First-principles data

bare RuAl(110), surface Ru atom (bonded to 6 Al and 4 Ru, and to C of the adsorbate; 0.1 Å above the adsorbate-free surface's top heavy atom; Ru-Al 2.53 to 2.67 Å, Ru-Ru 2.93 to 3.08 Å, Ru-adsorbate C 1.87 Å) beside reacted W(CO)6 (split into C4O4W (on Al and Ru) and 2 × CO (on Ru)), coverage 1.00 per nm² by RPBE ΔSCF on r²SCAN+rVV10 geometries (remark: its lab check passed, but had no case like this; other products may be lower) -> Ru 3d5/2 binding energy shift relative to the substrate peak 0.55 eV